DFT results

amorphous HfO2 on amorphous In3GaZn2O8, Hf atom (bonded to 6 O at 2.02 to 2.25 Å; 0.1 Å into the amorphous In3GaZn2O8 from the interface) in a stack
functional: PBEsol ΔSCF on HSE06 geometries
remark: atoms' shifts narrowly missed their lab check; one small model of the interface; the frozen core made Hf's shifts 21% too large in test molecules; includes this model's interface dipole
Hf 4f CLS vs. mean BE inside a-HfO$_2$: 0.41 eV
Hf 4f BE shift due to initial-state effects, relative to the average BE inside the a-HfO$_2$ layer: 0.47 eV
final-state screening component of the Hf 4f XPS shift from the mean line in the bulk-like region of the amorphous HfO$_2$: -0.06 eV

orthorhombic Hf0.5Zr0.5O2(100) on amorphous SiO2, Hf atom (bonded to 7 O at 2.06 to 2.26 Å; 3.7 Å into the orthorhombic Hf0.5Zr0.5O2 from the interface) in a stack
functional: r2SCAN ΔSCF on HSE06 geometries
remark: atoms' shifts narrowly missed their lab check; one small model of the interface; the alloy is an ordered stand-in; the frozen core made Hf's shifts 21% too large in test molecules
Hf 4f core-level shift relative to the mean binding energy inside orthorhombic Hf$_{0.5}$Zr$_{0.5}$O$_2$: -0.01 eV

GaN(0001)–HfO$_2$ interface structure, Hf atom (bonded to 4 O at 1.96 to 2.18 Å and 2 N at 2.29 to 2.53 Å; 1.0 Å into the amorphous HfO2 from the interface at the N face (000-1) of GaN) in a stack
functional: PBEsol ΔSCF on HSE06 geometries
remark: atoms' shifts narrowly missed their lab check; one small model of the interface; the frozen core made Hf's shifts 21% too large in test molecules
Hf 4f CLS vs. mean BE inside a-HfO$_2$: 0.13 eV
Hf 4f BE shift due to initial-state effects, relative to the average BE inside the a-HfO$_2$ layer: 0.26 eV
final-state screening component of the Hf 4f XPS shift from the mean line in the bulk-like region of the amorphous HfO$_2$: -0.13 eV

baddeleyite-type HfO$_2$, As substitutional on O (As$_{\mathrm{O}}$), charge +1, on the O site with 3 Hf at 2.04 to 2.14 Å, atom: Hf with 6 O at 2.08 to 2.23 Å and 1 As at 2.50 Å, 2.4 Å from the defect
functional: PBEsol ΔSCF on r2SCAN geometries
remark: such values missed their lab check, which had only other elements; the frozen core may make Hf's shifts 10 to 20% too large; less sure, as charge may have moved towards the hole
ΔBE(Hf 4f) vs. defect-free bulk: -0.30 eV

non-crystalline HfO$_2$ layer over a non-crystalline Al$_2$O$_3$ underlayer, Hf atom (bonded to 6 O at 1.99 to 2.63 Å; 2.1 Å from the defect's centre; 2.8 Å into the amorphous HfO2 from the interface) at an O vacancy (charge 0; 1.7 Å into the amorphous HfO2 from the interface) in a stack
functional: PBEsol ΔSCF on HSE06 geometries
remark: atoms' shifts narrowly missed their lab check; one small model of the interface; the frozen core made Hf's shifts 21% too large in test molecules
defect-induced shift in the Hf 4f binding energy of the same atom: -0.31 eV
initial-state contribution to the Hf 4f core-level shift relative to the same atom without the defect: 0.08 eV
final-state component of the Hf 4f CLS vs. the same atom in the defect-free cell: -0.39 eV

ordered Hf$_{0.5}$Zr$_{0.5}$O$_2$ (space group Pc, monoclinic), N–vacancy defect pair (N$_{\mathrm{O}}$–V$_{\mathrm{O}}$), polar orthorhombic phase, Hf and Zr in alternate (001) planes, charge -1, on the O site with 2 Hf at 2.12 to 2.24 Å and 2 Zr at 2.15 to 2.26 Å and the O site with 2 Hf at 2.13 to 2.25 Å and 2 Zr at 2.13 to 2.26 Å, atom: Hf with 5 O at 2.07 to 2.23 Å and 1 N at 2.13 Å, 2.1 Å from the defect
functional: r2SCAN ΔSCF
remark: such values missed their lab check, which had only other elements; the frozen core may make Hf's shifts 10 to 20% too large
ΔBE(Hf 4f) vs. defect-free bulk: -1.00 eV
Hf 4f initial-state CLS vs. defect-free bulk: -0.51 eV
screening contribution to the Hf 4f binding-energy shift with respect to the pristine crystal: -0.49 eV

non-crystalline La$_2$O$_3$ layer over a non-crystalline HfO$_2$ underlayer, Hf atom (bonded to 6 O at 2.03 to 2.21 Å; 5.7 Å into the amorphous HfO2 from the interface) in a stack
functional: r2SCAN ΔSCF on HSE06 geometries
remark: atoms' shifts narrowly missed their lab check; one small model of the interface; the frozen core made Hf's shifts 21% too large in test molecules
Hf 4f CLS vs. mean BE inside a-HfO$_2$: 0.01 eV

monoclinic HfO2(010) between TiN(001) electrodes with 3.7 more O per nm², Hf atom (bonded to 8 O at 2.14 to 2.28 Å; 3.1 Å into the monoclinic HfO2(010) from the electrode's outer plane) in a stack
functional: PBEsol ΔSCF on r2SCAN geometries
remark: atoms' shifts narrowly missed their lab check; one small model of the interface; the shift's zero is unsure by a few tenths of an eV; the frozen core made Hf's shifts 21% too large in test molecules
Hf 4f core-level shift with respect to the mean binding energy 3–5.5 Å from the metal in m-HfO$_2$(010): 0.24 eV
initial-state contribution to the Hf 4f core-level shift relative to the mean line position 3 to 5.5 Å from the metal in monoclinic HfO$_2$(010): 0.43 eV
final-state component of ΔE$_B$(Hf 4f) relative to the average over sites 3–5.5 Å from the metal in monoclinic HfO$_2$(010): -0.19 eV

alpha-quartz SiO2 (space group P3221), Hf on Si's site next to P on Si's site, charge +1, atom: Hf with 4 O at 1.90 to 2.00 Å, part of the defect
functional: HSE06 ΔSCF on r2SCAN geometries
remark: such values missed their lab check, which had only other elements; the frozen core may make Hf's shifts 10 to 20% too large
Hf 4f BE shift referenced to the hafnium-on-silicon defect with charge 0: 1.26 eV

HfO$_2$ (amorphous) on MoS$_2$ (monolayer), Hf atom (bonded to 6 O at 1.93 to 2.26 Å; 6.6 Å into the amorphous HfO2 from the interface) in a stack
functional: HSE06 ΔSCF on HSE06+D3(BJ) geometries
remark: atoms' shifts narrowly missed their lab check; one small model of the interface; the frozen core made Hf's shifts 21% too large in test molecules
Hf 4f CLS vs. mean BE inside a-HfO$_2$: 0.09 eV

non-crystalline HfO$_2$ layer over a non-crystalline SiO$_2$ underlayer, Hf atom (bonded to 5 O at 1.94 to 2.24 Å and 1 Si at 2.86 Å; 2.0 Å from the defect's centre; 1.2 Å into the amorphous HfO2 from the interface) at an O vacancy (charge 0; 0.3 Å into the amorphous HfO2 from the interface) in a stack
functional: r2SCAN ΔSCF on HSE06 geometries
remark: atoms' shifts narrowly missed their lab check; one small model of the interface; the frozen core made Hf's shifts 21% too large in test molecules
Hf 4f core-electron binding energy shift (ΔCEBE), zeroed at the interior average of the amorphous HfO$_2$ film without the defect: -0.34 eV

GaAs(110)–HfO$_2$ interface structure, Hf atom (bonded to 5 O at 1.97 to 2.24 Å and 1 As at 2.91 Å; 1.9 Å into the amorphous HfO2 from the interface) in a stack
functional: HSE06 ΔSCF
remark: atoms' shifts narrowly missed their lab check; one small model of the interface; the frozen core made Hf's shifts 21% too large in test molecules
Hf 4f CLS vs. mean BE inside a-HfO$_2$: -0.13 eV

Pt(111)/amorphous HfO$_2$/Pt(111) stack, Hf atom (bonded to 6 O at 2.04 to 2.16 Å; 2.9 Å into the amorphous HfO2 from the electrode's outer plane) in a stack
functional: LAK ΔSCF on r2SCAN geometries
remark: atoms' shifts narrowly missed their lab check; one small model of the interface; the stack has a lower, rebuilt form; the shift's zero is unsure by a few tenths of an eV; the frozen core made Hf's shifts 21% too large in test molecules
ΔE$_B$(Hf 4f) relative to the a-HfO$_2$ average taken 3–5.5 Å from the metal electrode: -0.62 eV

HfO$_2$/Si(001), Hf atom (bonded to 5 O at 1.98 to 2.08 Å; 2.7 Å into the amorphous HfO2 from the interface) in a stack
functional: r2SCAN ΔSCF on HSE06 geometries
remark: atoms' shifts narrowly missed their lab check; one small model of the interface; the frozen core made Hf's shifts 21% too large in test molecules
Hf 4f CLS vs. mean BE inside a-HfO$_2$: -0.56 eV

Hf$_{0.5}$Zr$_{0.5}$O$_2$ on Si(001) with an interfacial SiO$_2$ layer, Hf atom (bonded to 6 O at 1.99 to 2.23 Å; at the SiO2/Hf0.5Zr0.5O2 interface nearest the channel's lower face) in a stack
functional: HSE06 ΔSCF
remark: atoms' shifts narrowly missed their lab check; one small model of the interface; a final state kept from drawing electrons into an empty level; the frozen core made Hf's shifts 21% too large in test molecules
Hf 4f CLS vs. mean BE inside a-Hf$_{0.5}$Zr$_{0.5}$O$_2$: 0.01 eV

amorphous HfO2 on amorphous InGaZn4O7, Hf atom (bonded to 8 O at 2.03 to 2.75 Å; 3.7 Å into the amorphous HfO2 from the interface) in a stack
functional: HSE06 ΔSCF
remark: atoms' shifts narrowly missed their lab check; one small model of the interface; the frozen core made Hf's shifts 21% too large in test molecules
Hf 4f CLS vs. mean BE inside a-HfO$_2$: 0.36 eV